| Crystal | Space group | System | Method | Remark | Result |
|---|---|---|---|---|---|
| Si3CGe2 | Cm, #8 | neutral point defect Ge_i, 36-atom cell | GFN1-xTB (tight binding) | - | D(E) averaged from about 0.4 eV below to about 0.4 eV above E_F 0.098 states/eV per atom |
| Y2RuIr3Si4 | P-4m2, #115 | point defect Sn_Si (site 2 of 3), 1 in 16 | optB86b-vdW | - | D(E) averaged from about 0.4 eV below to about 0.4 eV above E_F 0.501 states/eV per atom |
| CoNi2CuAl4 | R-3m, #166 | point defect Ag_Ni, 1 in 8 | r2SCAN meta-GGA | - | D(E) averaged from about 0.4 eV below to about 0.4 eV above E_F 0.370 states/eV per atom |
| half-Heusler MgPdSb | - | point defect Sn_Sb, 5% Sn | HSE06 hybrid DFT | - | D(E) averaged from about 0.4 eV below to about 0.4 eV above E_F 0.328 states/eV per atom |
| W | Pm-3n | Ti substituting for W (14-fold site), 3.12% Ti | rSCAN | - | D(E) averaged from about 0.4 eV below to about 0.4 eV above E_F 0.417 states/eV per atom |
| Mg8PdAu2 | Immm, #71 | - | r2SCAN meta-GGA | - | D(E) averaged from about 0.4 eV below to about 0.4 eV above E_F 0.317 states/eV per atom |
| Pt2Cu | P-1 | neutral Pt vacancy (site 2 of 4), 36-atom cell | HISS | - | D(E) averaged from about 0.4 eV below to about 0.4 eV above E_F 0.490 states/eV per atom |
| Pt2Cu4Al9 | R3 | neutral Al vacancy (site 5 of 5), 30-atom cell | DFT (PBEsol) | - | D(E) averaged from about 0.4 eV below to about 0.4 eV above E_F 0.204 states/eV per atom |
| MgPt6Sn | P4/mmm, #123 | neutral point defect Mg_Sn, 32-atom cell | r²SCAN+SOC | - | D(E) averaged from about 0.4 eV below to about 0.4 eV above E_F 0.653 states/eV per atom |
| Ta4Ir5Zn | P4/mmm, #123 | neutral point defect Ir_Ta (site 2 of 2), 40-atom cell | r²SCAN+SOC | - | D(E) averaged from about 0.4 eV below to about 0.4 eV above E_F 0.658 states/eV per atom |
| In3Al3N2As4 | P3m1, #156 | - | HISS | - | D(E) averaged from about 0.4 eV below to about 0.4 eV above E_F 0.036 states/eV per atom |
| Hf2VN3 | P-3m1, #164 | point defect Ta_V, 1 in 4 | HSE06 hybrid DFT | doubtful | D(E) averaged from about 0.4 eV below to about 0.4 eV above E_F 0.301 states/eV per atom |
| TiRu2NiAl2 | P4mm | - | HSE06 hybrid DFT | - | D(E) averaged from about 0.4 eV below to about 0.4 eV above E_F 0.261 states/eV per atom |
| HfZr2TiSi8 | Amm2, #38 | - | r2SCAN meta-GGA | - | D(E) averaged from about 0.4 eV below to about 0.4 eV above E_F 0.253 states/eV per atom |
| Ti3CrAl2C2 | P3m1, #156 | neutral point defect V_Al (next to 6 Al, 3 Cr and 3 Ti), 32-atom cell | mBEEF | - | D(E) averaged from about 0.4 eV below to about 0.4 eV above E_F 0.428 states/eV per atom; spin polarization near the Fermi level 4.62 %; total magnetic moment per cell 6.91 Bohr magnetons; highest spin magnetic moment among all atomic sites 2.147 Bohr magnetons |
| NbTi2Si2C5 | P3m1, #156 | point defect Sb_Si (site 1 of 2), 1 in 8 | TASK | - | D(E) averaged from about 0.4 eV below to about 0.4 eV above E_F 0.317 states/eV per atom |
| ScTi2Al4 | I4/mmm, #139 | - | AM05 | - | D(E) averaged from about 0.4 eV below to about 0.4 eV above E_F 0.912 states/eV per atom |
| NbNiSn | P6_3/mmc, #194 | point defect In_Sn, 1 in 12 | SOGGA11 | - | D(E) averaged from about 0.4 eV below to about 0.4 eV above E_F 0.986 states/eV per atom |
| HfRuGa5 | P4/mmm | - | r2SCAN meta-GGA | - | D(E) averaged from about 0.4 eV below to about 0.4 eV above E_F 0.334 states/eV per atom |
| Cu14ZnGe | Amm2, #38 | neutral point defect V_Cu (site 2 of 7), 48-atom cell | HSE12s | - | D(E) averaged from about 0.4 eV below to about 0.4 eV above E_F 0.230 states/eV per atom |
| MgYAl | P31m, #157 | point defect Ga_Al (next to 3 Mg and 6 Y), 1 in 9 | DFT (PBEsol) | - | D(E) averaged from about 0.4 eV below to about 0.4 eV above E_F 0.392 states/eV per atom |
| Ba3Ta2TiO9 | P-3m1 | S substituting for O (next to 2 Ta), 1 in 27 | r2SCAN meta-GGA | - | D(E) averaged from about 0.4 eV below to about 0.4 eV above E_F 0.257 states/eV per atom |
| ZrIn3 | I4/mmm, #139 | - | v2-sregTM | - | D(E) averaged from about 0.4 eV below to about 0.4 eV above E_F 0.385 states/eV per atom |
| MnCo2Ge | I4/mmm, #139 | - | DFT (PBEsol) | - | D(E) averaged from about 0.4 eV below to about 0.4 eV above E_F 0.400 states/eV per atom; spin polarization near the Fermi level 62.59 %; VRH shear modulus G 103.1 GPa; VRH-averaged elastic modulus E 268.4 GPa; elastic stiffness constant C11 391.5 GPa; elastic stiffness constant C12 102.5 GPa |